DFT results

Calculations on a Sc–vacancy defect pair (ScGa–VN) in wurtzite GaN (space group P6$_3$mc) (total magnetic moment 1 μB for q = +2 and 0 μB for q = +1) with HSE06 yield a configuration-coordinate difference ΔQ between the q = +2 and q = +1 equilibrium geometries of 3.56 amu^½ Å and a maximum ionic displacement between the +2 and +1 charge states of 0.26 Å.
Calculations on an O atom (bonded to 1 Ga and 3 Zn; 2.83 Å from the defect) at interstitial H (charge -1; as H on metal; nearest metals Zn at 1.6 Å, Zn at 1.6 Å, In at 2.7 Å, Zn at 3.1 Å and Zn at 3.2 Å) in amorphous In-Ga-Zn-O (In:Ga:Zn = 1:3:6) with LAK on r2SCAN geometries (remark: such values missed their lab check; a learned potential made the glass; usually not the lowest form at this charge; includes a lasting rearrangement of the glass) yield a ¹⁷O quadrupole coupling C_Q (eQV_zz/h) of -0.63 MHz.
Calculations on an O atom (in C13H17HfO4; bonded to C and Hf; accepting an H bond from O) of the adsorbed product of the step O-Hf(MeCp)2(OMe)* + O3 → O-Hf(MeCp)(OMe)(MeCpO3)* (earlier: Hf(MeCp)2Me(OMe) binds at O-H and loses Me as CH4) on α-cristobalite SiO$_2$(101) surface with 4.9 single silanol groups per nm² (0.61 nm⁻² coverage) with PBEsol ΔSCF on r2SCAN+rVV10 geometries (remark: not checked against measurements; the product may have lower forms) yield a core-level O 1s binding-energy shift (relative to O bonded to C and Hf in gaseous Hf(MeCp)2Me(OMe)) of 0.97 eV.
With r2SCAN ΔSCF on r2SCAN+rVV10 geometries, we obtain for a surface Si atom (bonded to 3 N, and to Cl of the adsorbate; 0.3 Å below the adsorbate-free surface's top heavy atom; one of 2 alike) beside intact adsorbed SiCl4 on bare β-Si3N4(0001) (coverage 0.67 per nm²) (remark: its lab check passed, but had no case like this; the surface is metastable, as it has a lower form; at best metastable, as a reacted form is lower) a Si 2p3/2 BE (vs. E$_{vac}$ of the adsorbate-free surface, one-point calibration to experiment) of 107.08 eV, a Si 2p3/2 binding energy shift relative to the substrate peak of 0.27 eV, an initial-state component of the Si 2p3/2 binding energy shift with respect to the substrate line of 0.31 eV and a Si 2p3/2 final-state shift vs. the substrate line of -0.04 eV.
Calculations on substitutional Co on the Ge site at the 90° Shockley partial dislocation in Ge (space group Fd$\bar{3}$m) (Burgers vector 1/6⟨112⟩, line along ⟨110⟩, glide plane (111), core structure: glide set, with the double-period reconstruction, one defect per 16.1 Å of line) with r²SCAN (remark: this method missed its lab check in Si) yield a binding energy to the dislocation (positive = attractive) for a mid-gap Fermi level, charge state -1 at the core and -2 in the bulk of 0.71 eV, a defect–dislocation interaction energy at defect charge q = -1, with attraction counted as positive of 0.64 eV and a defect–dislocation interaction energy at defect charge q = -2, with attraction counted as positive of 0.64 eV.
Calculations on 2-atom Co nucleus on H-terminated Si(111) (1 H per top Si) (most stable structure found, including reactions with the surface) with PBEsol (remark: the same calculation in r2SCAN+rVV10 missed its lab check; it reacts with the surface, and a lower structure may well be missing) yield an E$_f$/atom, referenced to the bulk metal of 1.19 eV and an average binding energy per atom of the supported cluster, free-atom reference (positive = bound) of 4.63 eV.
Calculations on $\mathrm{Ag_{i}}$ migration in C1 W2 (space group P$\bar{3}$1m) with PBEsol on r2SCAN geometries (remark: not checked against measurements) yield a barrier to migration parallel to the (001) plane of 1.57 eV, an upper bound on the migration barrier for three-dimensional diffusion of 3.56 eV and a formation energy of the highest transition state for Ag migration, referenced to bulk Ag of 7.52 eV.
Calculations on an O atom (bonded to C; one of 3 alike) of intact adsorbed Mo(CO)6 on clean Co(0001) surface (1.19 nm⁻² coverage) with RPBE ΔSCF on r2SCAN+rVV10 geometries (remark: not checked against measurements; at best metastable, as a reacted form is lower; a charge-transfer final state, so the main line may lie higher) yield an O 1s XPS chemical shift (work function of the adsorbate-free surface added) from O bound to C in gas-phase molybdenum hexacarbonyl of -2.42 eV.
With transition-state theory on rev-vdW-DF2//r2SCAN+rVV10, we obtain for Si(NCO)4 adsorbed on clean Mo(110) surface (1.12 nm² slab cell, gas phase at 10 Pa) (remark: this method missed its lab check on desorption) a base-10 logarithm of the equilibrium fractional coverage of the intact adsorbate at 250 °C, without reactions of 0.0.
Calculations on the gas-phase ligand exchange Cu(iPr-amd) + BH3 → CuH + BH2N(C(CH3)(NCH(CH3)2))(CH(CH3)2) (iPr-amd: N,N'-diisopropylacetamidinate) with transition-state theory with Eckart tunneling on PW6B95-D3(BJ)//ωB97X-D3(BJ) (remark: not checked against measurements; in ωB97M-V at 300 °C it's limited by collisions, so only an upper bound; overstated, as the saddle lies below the reactants; the pair may be trapped as a complex) yield a log₁₀ of the second-order rate constant (cm³ molecule⁻¹ s⁻¹) in the infinite-pressure limit at 100 °C of -9.2, a log₁₀ of the second-order rate constant (cm³ molecule⁻¹ s⁻¹) in the infinite-pressure limit at 200 °C of -9.2, a log₁₀ of the second-order rate constant (cm³ molecule⁻¹ s⁻¹) in the infinite-pressure limit at 300 °C of -9.1 and a log₁₀ of the second-order rate constant (cm³ molecule⁻¹ s⁻¹) in the infinite-pressure limit at 400 °C of -9.1.
Calculations on an H atom (neighbours Zn at 1.68 Å (which has 3 O), Zn at 1.77 Å (3 O), In at 2.25 Å (4 O); nearest O at 2.73 and 2.90 Å) at an O vacancy holding one H (charge +1; as H on metal; the missing O was bonded to 1 In, 1 Ga and 2 Zn; nearest metals Zn at 2.0 Å, Zn at 2.0 Å, In at 2.2 Å, Ga at 2.5 Å and Zn at 3.4 Å) in amorphous In-Ga-Zn-O (In:Ga:Zn = 1:1:2) with HSE06 on r2SCAN geometries (remark: such values missed their lab check, which had only other elements; a learned potential made the glass) yield a ²H C_Q of -0.042 MHz and a quadrupolar asymmetry parameter η$_Q$ of 0.52.
Calculations on the reaction Ru(dmbd)(CO)3 → Ru(dmbd)(CO)2* + CO (Ru(dmbd)(CO)3 = tricarbonyl(2,3-dimethylbutadiene)ruthenium) on amorphous Al$_2$O$_3$ with 7.2 OH per 100 Å² of surface (cell footprint 1.11 nm²) with ωB97M-V//r2SCAN+rVV10 (remark: r2SCAN+rVV10 missed its lab check on barriers; one patch of a glass that a learned potential made; the slab has a lower form) yield an activation barrier from the adsorbed state of 1.46 eV and a TS energy relative to separated reactants of 0.45 eV.
With r2SCAN on r2SCAN+rVV10 geometries, we obtain for a surface Si atom (bonded to 2 Si and 4 Ti, and to Mo of the adsorbate; 0.1 Å below the adsorbate-free surface's top heavy atom; one of 2 alike) beside reacted MoF6 (split into F4Mo (on Si and Ti) and 2 × F (on Ti)) on bare C54-TiSi2(001) (coverage 0.64 per nm²) (remark: the thin slab distorts; the surface is metastable, as it has a lower form; other products may be lower) a Q$_{Bader}$ of Si (ground state) of -0.44 e and a Bader charge of Si with the core hole (hole charge included) of -1.07 e.
Calculations on CF$_3$C(O)CC(CF$_3$)O* dissociation to CF$_2$C(O)CC(CF$_3$)O* + F* at the (211) surface of rhodium with harmonic transition-state theory on r2SCAN+rVV10//rev-vdW-DF2 (remark: the same calculation in rev-vdW-DF2 missed its lab check on barriers; the slab's lower magnetic state isn't used) yield a 200 °C forward rate constant, log10(k/s⁻¹) of 2.9, a 300 °C forward rate constant, log10(k/s⁻¹) of 4.8, a 400 °C forward rate constant, log10(k/s⁻¹) of 6.1 and a log10 k$_b$ (s⁻¹ per site, unit coverages) at 300 °C of -4.1.
With DD-PBE0 on HSE06 geometries, we obtain for a H–H defect pair ($\mathrm{H_{i}}$–$\mathrm{H_{i}}$) in 4H-SiC (4H polytype, charge -1, spin 1/2, about C1 symmetry, nucleus: Si with 4 C at 1.89 to 1.90 Å and 1 H at 1.95 Å, 1.95 Å from the atom with the most spin) (remark: this charge is never the stable one; the isotropic part lacks core polarization) an isotropic HFCC of ²⁹Si of -31.8 MHz and an A$_{dip}$(²⁹Si) (A∥ = A$_{iso}$ + 2A_dip) of 0.38 MHz.
Calculations on the gas-phase reaction Sc(N(CH3)2)3 → Sc(N(CH3)2)2(CH3N) + CH3 with a collision-limit estimate on ωB97M-V//PBE0-D3(BJ) with Lindemann falloff (remark: not checked against measurements) yield an upper bound on the rate constant as log10(k/s⁻¹), 300 °C, 100 Pa N$_2$ of -10.7.
With r2SCAN ΔSCF, we obtain for an In atom (with a share of the trapped electrons; neighbours O at 2.03, 2.04, 2.21 and 2.26 Å; nearest metal Zn at 3.10 Å; 2.18 Å from the defect) at an O vacancy (charge 0; the missing O was bonded to 4 In; nearest metals In at 1.5 Å, In at 2.1 Å, In at 2.2 Å, In at 2.6 Å and Zn at 3.7 Å) in amorphous In-Ga-Zn-O (In:Ga:Zn = 5:1:6) (remark: not checked against measurements; a learned potential made the glass) an In 3d binding energy relative to the average for indium in the defect-free film of 0.16 eV.
Calculations on the ZrBr⁺ + Cl + 2e⁻ channel in electron ionization of gaseous ZrClBr with ωB97M-V//ωB97X-D3(BJ) (remark: not checked against measurements) yield a thermochemical onset at 0 K of 11.84 eV.
Calculations on wurtzite AlN alloyed with In at 50% of the cation sites (0 GPa, Al$_{24}$In$_{24}$N$_{48}$ quasirandom supercell, single configuration) with LDA yield a stiffened longitudinal acoustic velocity along c of 7.53 km/s.
Calculations on Cl at an interstitial site ($\mathrm{Cl_{i}}$) in α-GeTe (space group R3m) (optimal growth conditions for doping, Cl at -1.42 eV on a chemical-potential scale where the pure element is 0) with r2SCAN+rVV10 with HSE06 band edges (remark: a lower state may be missing; the guest may have taken a host atom's site; not checked against measurements) yield a formation energy (charge -1, Fermi level at VBM) of 2.13 eV and a formation energy with the Fermi level at midgap of 1.77 eV.
With PBEsol, we obtain for AlN, layered hexagonal, buckling suppressed by constraint, La dopant on 16.7% of cation sites (Al$_{40}$La$_8$N$_{48}$ SQS supercell, one configuration, coherent with wurtzite (0001) at +3% biaxial strain) (remark: not checked against measurements) a total energy difference with respect to the wurtzite-phase film of 264.8 meV per formula unit.
Calculations on the reaction Si-O + H2 → Si-H + H-O of one molecule with one Si-O bond in amorphous organosilica (SiCOH) with a quarter of its siloxane linkages replaced by Si-CH$_2$-Si (represented by Si$_{32}$C$_{16}$O$_{48}$H$_{32}$) (single typical site: bond length 1.62 Å, Si under attack with 3 O and 1 C neighbors, departing O with 2 Si neighbors and a bond angle of 138°) with transition-state theory on r2SCAN+rVV10 (remark: not checked against measurements; the glass is a bond-switching model; may be several orders of magnitude too high; no tunnelling or back reaction) yield a log₁₀ k (k in s⁻¹, from the reactant complex, 25 °C) of -38.4 and a log10 per-bond rate (s⁻¹, equilibrated with 1 bar of gas, 25 °C) of -43.5.
Calculations on the reaction C3H7Cl2Si* + H2O → C3H8Cl2Si + OH* at a full inhibitor layer of trichloro(propyl)silane (bound by Si(nPr)Cl3 → SiC3H7Cl2* + Cl*; 2.0 per nm²) on clean Cu(111) surface (1.48 nm² slab cell, gas phase at 10 Pa) with transition-state theory on r2SCAN+rVV10 (remark: this method missed its lab check on layers' densities and losses; includes a rearrangement of the surface) yield an Arrhenius activation energy E$_a$ with the adsorbed state as initial state, T = 250 °C of 1.03 eV, a log10(A / s⁻¹) for the reaction from the adsorbed state at 250 °C of 12.7 and a log k (base 10, k in s⁻¹) for the surface reaction from the adsorbed state at 250 °C of 2.8.
With LC-ωPBE-D3(BJ)/SMD//B3LYP-D4, we obtain for the aqueous cleavage of the Si-O bond of SiF2-O in the ring SiF2O(SiH2O)4 (a cluster model of SiO2) by OH⁻ (3 further explicit waters, etchant at 1 mol/L, associative path) (remark: this method missed its lab check; the change with temperature is unreliable) a lg(k/s⁻¹) per bond from Eyring theory at 80 °C and c(etchant) = 1 mol/L of 3.1.
Calculations on an O atom (bonded to 1 In, 1 Ga and 2 Zn; 2.24 Å from the defect) at an O vacancy (charge 0; the missing O was bonded to 2 Ga and 1 Zn; nearest metals Ga at 1.7 Å, Ga at 1.8 Å, Zn at 1.9 Å, Zn at 2.9 Å and Zn at 3.6 Å) in amorphous InGaZnO$_4$ with a low mass density of 5.24 g cm⁻³ with r²SCAN (remark: not checked against measurements; a learned potential made the glass; with the core hole its sign may differ) yield an initial-state oxygen 1s core-electron binding energy minus its mean value in the film without defects of 0.29 eV and an initial-state O 1s core-level binding energy shift relative to the same atom in the defect-free structure of 0.17 eV.
Calculations on oxygen interstitial (O_i) in a-In-Ga-Zn-O with In:Ga:Zn = 4:1:1 (site relaxing to an O–O peroxide dimer in the 0 charge state, with neighbors Zn at 2.04 Å and In at 2.20 and 2.46 Å on one end, In at 2.10 and 2.35 Å on the other) with HISS (remark: a learned potential made the glass; not checked against measurements, and a related check on crystals missed; a single hole may be bound too weakly; one site in one model) yield a (0/-1) charge transition level below the CBM of 0.68 eV, a (-1/-2) charge transition level below the CBM of 1.70 eV, a (0/-1) charge transition level above the VBM of 2.32 eV and a (-1/-2) charge transition level above the VBM of 1.30 eV.
Calculations on the Rh2Si-terminated MnP-type RhSi(101) / 7 atomic planes of N-terminated rock-salt TiN(111) / Rh2Si-terminated MnP-type RhSi(101) junction (bottom/middle/top, surface cell ratio 4:14:4, ε$_{max}$ = 3.8%, in-plane rotation of close-packed rows between adjacent crystals 8° (lower interface), 8° (upper interface), leads co-oriented) with r2SCAN + Landauer transport (remark: this method missed its lab check on sharp joins of pure metals; an idealized interface; may not be converged; a lower structure may exist) yield a RA of 10.7 fΩ m², an average reflection probability R of 69.0 % and a Landauer conductance divided by cross-sectional area of 0.06456 ×10¹⁵ S/m².
Calculations on gaseous SnH3(tBu) (name: (tert-butyl)trihydridotin) with CCSD(T)//ωB97X-D3(BJ) (remark: not checked against measurements; the ion is at best metastable) yield an adiabatic electron affinity of -0.42 eV and an anion VDE of 0.83 eV.
Calculations on a Ti-on-Hf substitution (TiHf) in monoclinic HfO$_2$ (space group P2$_1$/c) (total magnetic moment 0 μB for q = 0 and 1 μB for q = -1) with HSE06 (remark: such values missed their lab check) yield a Franck–Condon relaxation energy in charge state 0 after a vertical transition from charge state -1 of 1.01 eV, a S$_{HR}$ in charge state 0, from the geometry of charge state -1 of 17, an energy of the effective phonon mode at charge 0, 1D configuration coordinate for the 0/-1 transition of 52 meV, a Franck–Condon relaxation energy in charge state -1 after a vertical transition from charge state 0 of 1.04 eV, a S$_{HR}$ in charge state -1, from the geometry of charge state 0 of 19 and an energy of the effective phonon mode at charge -1, 1D configuration coordinate for the 0/-1 transition of 50 meV.
With r2SCAN with HSE06 band edges, we obtain for a Ta-on-Ga substitution (TaGa) in β-Ga$_2$O$_3$ (space group C2/m) (4i site, CN = 6 (O), mean d = 2.00 Å) (remark: a lower state may be missing; a further charge may be stable) a highest stable charge q of 2 e and a lower limit of the stable charge states of 0.00 e.
With PBEsol, we obtain for wurtzite GaN alloyed with Nd at 8.33% of the cation sites (0 GPa, Ga$_{44}$Nd$_4$N$_{48}$ quasirandom supercell, single configuration) (remark: not checked against measurements) an a-axis lattice parameter of 3.247 Å and a unit-cell edge c of 5.241 Å.
Calculations on aqueous-phase [Ni(CH$_3$O$_3$S)(H$_2$O)$_5$]+ (octahedral, triplet, ligand bound by 1 sulfuryl O; ligand, in any protonation state: methanesulfonate) with B3LYP-D4/C-PCM with no outer waters yield a bond length from Ni to the ligand's sulfuryl O of 2.088 Å, a shortest Ni–OH2 bond length of 2.084 Å and a maximum Ni–O distance to coordinated water of 2.092 Å.